First-principles data

Measurements on unstrained Co3O4 (spinel, Fd-3m) find a density of 6.17 g/cm³ (X-ray density). We ran GGA-PBE on Co3O4 (space group Fd-3m) (-1.5% biaxial strain in the (001) plane) and found that its density is 6.119 g/cm3, its average distance from each atom to its closest neighbor is 1.914 angstrom, its shortest Co–neighbor distance in the first coordination shell is 1.913 angstrom, its maximum first-shell Co–neighbour separation r_max is 1.932 angstrom and its lattice strain Δd/d0 of the (001) planes is 1.615 %.